Calculated properties

Calculations on Zn3Mo2O9 [P21/m] with a fit to the RPA's screening (on r²SCAN's bands) yield a range-separation parameter of the model dielectric function of 1.32 Å⁻¹.